{"formula": "Al6P5N", "sg": "P31m", "case": "neutral P vacancy (site 2 of 2), 36-atom supercell, referenced to the pure elements", "xc": "GGA-PBEsol", "remark": "doubtful", "ΔEf [eV]": 3.78}
{"formula": "Li3BaGaTe4", "sg": "P-43m", "case": "neutral Te vacancy, 36-atom cell, from the pure elements", "xc": "PBE+D3", "remark": "doubtful: it includes the strain energy of another functional's geometry", "ΔEf [eV]": 0.63}
{"formula": "HfZrC2", "sg": "R-3m", "case": "neutral O interstitial, 28-atom supercell, referenced to the pure elements", "xc": "MACE-MPA-0 (machine-learned potential)", "ΔEf [eV]": 0.08}
{"formula": "GaAlO3", "sg": "R32", "case": "neutral Al vacancy, 40-atom supercell, referenced to the pure elements", "xc": "r²SCAN+D3(BJ)", "ΔEf [eV]": 13.15}